Calculations on a Be(Al) center in alpha-Al2O3 (charge +2, spin 3/2, about C3 symmetry, nucleus: Al with 6 O at 1.85 to 1.97 Å, 3.41 Å from the atom with the most spin, mean of 3 alike) with r²SCAN on HSE06 geometries (remark: the isotropic part lacks core polarization) yield a ²⁷Al isotropic hyperfine coupling constant of -1.86 MHz and an axial part b of the aluminum-27 hyperfine interaction (A∥ = A_iso + 2b) of 0.20 MHz.
With HSE, we obtain for Si(C)-N(C) in 4H-SiC (space group P6_3mc, No. 186) (4H polytype, charge 0, spin 1/2, on the hexagonal site of C and the quasi-cubic site of C, about Cs symmetry, nucleus: Si with 4 Si at 2.15 to 2.19 Å, part of the defect, 2.17 Å from the atom with the most spin) (remark: this charge is never the stable one) an integrated spin magnetization in the atom's Voronoi volume of 0.009 electrons, a PAW-sphere s spin population of the atom of 0.003 electrons and a d contribution to the site's PAW-sphere spin magnetisation of 0.001 electrons.
Calculations on MeOH adsorbed on GaAs(100)-(2×2), ending in As-S pairs (coverage 0.78 per nm², intact) with r²SCAN+rVV10 yield a surface deformation energy of 0.02 eV, an E(adsorbate in adsorbed geometry) − E(relaxed free adsorbate) of 0.01 eV, an interaction energy between the distorted adsorbate and distorted surface of -0.58 eV, a non-local van der Waals contribution to the adsorption energy of -0.18 eV, an adsorption-induced change in zero-point energy of 0.03 eV and a largest harmonic wavenumber of the adsorbed species of 3679 cm⁻¹.
With PBEsol ΔSCF on r²SCAN+rVV10 geometries, we obtain for a surface O atom (bonded to Si; accepting an H bond from O; 3.5 Å below the adsorbate-free surface's top heavy atom) beside reacted 1,3-dimethylimidazol-2-ylidene (turned into C5H9N2 (with H from the slab, with no bond to the surface)) on a-SiO2 terminated by OSi(CH3)3 (2.1 nm⁻²) and OH (2.1 nm⁻²) (coverage 0.69 per nm²) (remark: its lab check passed, but had no case like this; one small patch, and a learned potential made the glass; the surface is metastable, as it has a lower form; other products may be lower) a binding energy Eb of the oxygen 1s level with respect to the vacuum level of the surface without adsorbates (calibrated to one measured line) of 534.85 eV and a binding energy offset of the oxygen 1s photoemission peak from the substrate's own peak of -2.69 eV.
With HSE06 on r²SCAN geometries, we obtain for an In atom (bonded to 6 O; 3.59 Å from the defect) at interstitial H (charge -1; as a hydroxyl; nearest metals Zn at 2.3 Å, Zn at 2.4 Å, Ga at 2.7 Å, Zn at 2.9 Å and Ga at 3.0 Å) in amorphous In-Ga-Zn-O (In:Ga:Zn = 2:1:3) (remark: such values missed their lab check, which had only other elements; a learned potential made the glass; it may ionize in a larger cell; metals trap two of the electrons, and in HSE06 such forms are almost never as stable as charge +1) a ¹¹⁵In NMR quadrupolar coupling parameter C_Q of 161 MHz.
Calculations on an ordered monolayer of the carboxylic acid C5H10O2 (R-COOH → RCOO* + H*, R = butyl, H* on a surface anion) on bare hexagonal La2O3(0001) with r²SCAN+rVV10 on rev-vdW-DF2 geometries (remark: not checked against measurements; a small difference, which magnifies errors; at one density or more, includes a rearrangement of the surface) yield a ΔE_rxn per additional molecule for a coverage change from 2.99 to 3.74 nm⁻² (exothermic if negative) of -2.9 eV and a ΔE_rxn per additional molecule for a coverage change from 3.74 to 4.99 nm⁻² (exothermic if negative) of -2.0 eV.
With DD-r²SCAN, we obtain for a Pb(Mg) center in MgO (net spin 1 μB at charge +1 and 0 μB at charge 0) (remark: such values missed their lab check) a FWHM at 0 K of the luminescence from electron capture by a centre of charge +1 of 0.80 eV and a spectral width of the emission at T = 0 K (h⁺ capture, initial q = 0) of 0.73 eV.
With rev-vdW-DF2, we obtain for Hf–CH3 bond cleavage in adsorbed Hf(CH3), giving Hf* + CH3*, on Hf/N-terminated HfN(100) (remark: this method puts whole depositions too far uphill) a reaction energy E_rxn, non-interacting separate adsorbates of 0.68 eV.
Calculations on the gas-phase ligand exchange MoO2Cl2 + SiF4 → MoO2ClF + SiClF3 with transition-state theory with Eckart tunneling on r²SCAN-D4//ωB97X-D3(BJ) (remark: not checked against measurements) yield a common logarithm of the high-pressure limiting rate coefficient in cm³ molecule⁻¹ s⁻¹ at 100 °C of -28.9, a common logarithm of the high-pressure limiting rate coefficient in cm³ molecule⁻¹ s⁻¹ at 200 °C of -25.9, a common logarithm of the high-pressure limiting rate coefficient in cm³ molecule⁻¹ s⁻¹ at 300 °C of -23.9 and a common logarithm of the high-pressure limiting rate coefficient in cm³ molecule⁻¹ s⁻¹ at 400 °C of -22.5.
Calculations on a w-Al0.67Sc0.33N(0001) capacitor (Mo(110) electrodes, shorted, V = 0) (8 cation planes thick, ordered alloy with zigzag chains of the rarer cation, bcc Mo strained to fit the film, abrupt single-domain model, with 1/3 N removed for each outermost cation at its top interface, polarized away from the top interface) with PBEsol with a finer k-mesh on r²SCAN+rVV10 geometries (remark: not checked against measurements; includes any change in the interface's reconstruction) yield an energy change from the stoichiometric interface (relative to N2 at 0 K, uncorrected) of 1.98 eV per N removed.
Calculations on an ordered monolayer of the carboxylic acid C12H22O2 (R-COOH → RCOO* + H*, R = undec-10-enyl, H* on a surface anion) on adsorbate-free monoclinic HfO2(001) surface with optB88-vdW on rev-vdW-DF2 geometries (remark: this kind of calculation missed its lab check; at one density or more, includes a rearrangement of the surface) yield a grafting density that minimizes the energy per molecule (candidates 2.53 and 3.79) of 2.53 molecules/nm².
Calculations on Cu(acac) adsorbed on Al/Cu-terminated θ-CuAl2(101) (acac: acetylacetonate) with rev-vdW-DF2 (remark: this method missed its lab check; some starts fell apart, so it may be short-lived) yield an E_f (vs. Cu(s), CH4(g), H2O(g), H2(g)) of 3.57 eV.
With rev-vdW-DF2, we obtain for 6-layer WSe2 (stacking AbA/CaC/AbA/CaC/AbA/BcB) (sites lettered from the bottom, anions in capitals) (remark: not checked against measurements) an absolute VBM position (referenced to the vacuum above) of -5.149 eV and an energy of the conduction band bottom with the top-side vacuum level set to zero of -4.114 eV.
With HSE06 on r²SCAN geometries, we obtain for an H atom (neighbours Zn at 1.69 Å (which has 3 O), Zn at 1.74 Å (3 O), Zn at 1.75 Å (3 O); nearest O at 2.36 and 2.52 Å) at an O vacancy with one H 3.3 Å away (charge 0; as H on metal; the missing O was bonded to 4 Zn; the metals nearest to the vacant site are In at 1.8 Å, Zn at 2.0 Å, Zn at 2.1 Å, In at 2.5 Å and Zn at 3.4 Å) in amorphous In-Zn oxide (In:Zn = 1:5) (remark: not checked against measurements; a learned potential made the glass; it may ionize in a larger cell; this form is never the stable one in HSE06) an isotropic hyperfine coupling a_iso(¹H) of 2.5 MHz, a ¹H A-tensor principal value (smallest by absolute value) of 1.4 MHz, a ¹H hyperfine coupling tensor principal component (intermediate in magnitude) of 1.7 MHz and a principal hyperfine parameter Aii of ¹H (largest in magnitude) of 4.3 MHz.
With binary-encounter-Bethe (BEB) theory on G0W0 levels//ωB97X-D3(BJ), we obtain for gaseous O3 (name: ozone) (remark: not checked against measurements; spin-contaminated) a ⟨σ_ion v⟩ for Maxwellian electrons at kT_e = 2 eV of 2.5e-17 m³/s, a ⟨σ_ion v⟩ for Maxwellian electrons at kT_e = 3 eV of 3.2e-16 m³/s, a ⟨σ_ion v⟩ for Maxwellian electrons at kT_e = 5 eV of 2.9e-15 m³/s and a ⟨σ_ion v⟩ for Maxwellian electrons at kT_e = 10 eV of 2e-14 m³/s.
With ωB97M-V/C-PCM//B3LYP-D4, we obtain for hydrolysis of the Si–O bond in SiF3-OGa(OH)2(H2O) (gallium silicate cluster model) by water in aqueous solution (3 further explicit waters, in pure water, associative path) (remark: this method missed its lab check; the metal has fewer neighbors than in many solids, so may react far more easily than its film; the metal may hold too few waters; forms with a further bridge, which can be much lower, were left out) an effective activation Gibbs energy at 25 °C (maximum rise above the lowest preceding minimum, reactants included) of 39.1 kJ mol⁻¹ and a log10 of the pseudo-first-order Eyring rate constant per bond in s⁻¹ at 25 °C in pure water of 5.9.
Calculations on an O atom (of a hydroxyl; neighbours Ga at 1.87 Å (which has 5 O), Ga at 1.98 Å (5 O); H at 0.964 Å; 0.96 Å from the defect) at interstitial H (charge +1; as a hydroxyl; nearest metals Ga at 2.5 Å, Ga at 2.5 Å, Ga at 2.8 Å, Ga at 2.8 Å and In at 3.0 Å) in amorphous In-Ga-Zn oxide (In:Ga:Zn = 1:4:1) with HSE06 on r²SCAN geometries (remark: such values missed their lab check; a learned potential made the glass) yield a C_Q(¹⁷O) of -6.99 MHz and a quadrupolar asymmetry of 0.49.
With ωB97M-V/C-PCM//B3LYP-D4, we obtain for the aqueous oxidation of the Si-H bond of SiH-H on an edge of a ten-atom cage cut from silicon and capped with H, as on a (100) face (a cluster model of silicon) by H2O2 with NH3 (3 further explicit waters, etchant at 1 mol/L, its parts already together, multistep oxidation) (remark: this method missed its lab check) a G(reactant complex) − G(separated reactants) at 25 °C of 40.3 kJ mol⁻¹, a G(TS1) − G(separated reactants) for Si–O formation at 25 °C of 74.6 kJ mol⁻¹, a G_rel of the intermediate (adduct, 25 °C, separated reactants as reference) of 53.8 kJ mol⁻¹ and a relative Gibbs energy of the post-reaction complex (25 °C, separated reactants as zero) of -379.3 kJ mol⁻¹.
With optB86b-vdW on r²SCAN geometries, we obtain for Bi diffusion by exchange with a vacancy in trigonal V2N (space group P-31m, No. 162) (on V's site, paired with a vacancy of V) (remark: the same calculation in r2SCAN missed its lab check) a Q at fixed vacancy concentration of 0.59 eV.
With HSE06-D3(BJ)//r²SCAN+rVV10, we obtain for the etch step (*Ge)GeH3 → *GeH + GeH2(g) (GeH2 leaving; once the site has reacted with 2 H2) on Ge(111), with one H on each top Ge atom (1.25 nm² cell) (remark: its k-points omit Γ, so the gap may be too wide) a calculated gap between the highest occupied and lowest unoccupied levels of the thin slab before reaction, including surface states of 1.88 eV, a vacuum-referenced highest occupied eigenvalue of the slab prior to the step of -4.91 eV and an E_LUMO − E_vac of the slab before reaction of -3.04 eV.
With ωB97M-V/SMD//B3LYP-D4, we obtain for the second transition state in the aqueous cleavage of the Si-N bond of Si(NH2)2(OH)-NH2 (a cluster model of silicon nitride) by two HF (3 further explicit waters, etchant at 1 mol/L, its parts already together, associative path; at this point: H transfer) a Si-N Wiberg bond order (bond to the leaving group) of 0.42, an IAO charge on the central Si atom of 1.84 e and an IAO partial charge of the leaving nitrogen atom of -0.77 e.
With r²SCAN+rVV10, we obtain for an anatase-phase TiO2/HfO2 superlattice with (001) interfaces (5 and 1 cation planes in turn, stress-free, space group C2) (remark: not checked against measurements) an O contribution to the valence band maximum of 0.97 and a titanium character of the conduction-band-edge states of 0.98.
With LAK on r²SCAN geometries, we obtain for an O atom (bonded to 1 In and 2 Ga; 3.32 Å from the defect) at interstitial H (charge -1; as H on metal; nearest metals Ga at 1.6 Å, In at 2.5 Å, In at 2.8 Å, In at 3.0 Å and Ga at 3.2 Å) in amorphous indium-gallium oxide (2:1 In:Ga) (remark: such values missed their lab check; a learned potential made the glass; usually not the lowest form at this charge) a C_Q(¹⁷O) of 4.82 MHz.
With GGA-PBEsol, we obtain for a single Co adatom on the Cu(100) surface whose outermost layer is one-quarter Au (remark: not checked against measurements; the added element's arrangement is assumed) a surface migration energy by the hopping mechanism, easiest direction of 0.803 eV.